Simulation summary

α-cristobalite SiO<sub>2</sub>(101) with a single-silanol density of 4.9 nm⁻², band of the Si-O stretch of OH bonded to Si (mixed with the motion of the slab's own bonds; 4 modes per cell) at the reacting site after the step B-O-H* + HfCl4 → B-O-HfCl3* + HCl (earlier: BCl3 binds at O-H and loses Cl as HCl, then H2O replaces the grafted group's Cl with OH, releasing HCl (twice)), 1.6 nm² cell by PBEsol (remark: not checked against measurements; the product may have lower forms) -> out-of-plane IR intensity per cell 100 km/mol